DFT results

Formula & Space group & Functional & Remark & Energy of mixing ΔE$_{mix}$ (reference states: CsBaTeF and CsSrTeF, both in space group P4/nmm) [meV per atom] \\
\hline
Cs2BaSrTe2F2 & P4mm & LDA & doubtful: the cell and its end members may not have kept one structure & 5.070 \\